Simulation summary

RuCePO in P4/nmm, #129, (100) facet, 6.0 Å slab
functional: GGA-PBEsol
surface energy: 1.8 J m⁻²

Sn₃PbO₄ in Amm2, #38, free-standing 2D crystal, layer count 2
functional: PBE+D3(BJ)
nearest-neighbor distance averaged over all atoms: 2.227 Å
z_max − z_min of the atomic positions: 7.333 Å
average layer spacing d_avg: 4.921 Å

Sb₂Se₂Te in R3m, #160, free-standing 2D crystal, thickness 1 layer
functional: r2SCAN+D3(BJ)
remark: doubtful: it includes the strain energy of another functional's geometry
E_form: -0.2 eV/atom

ZrNiSi2 in Pmn21, (100) surface, 7.7 Å film
functional: GGA-PBEsol
work function: 4.1 eV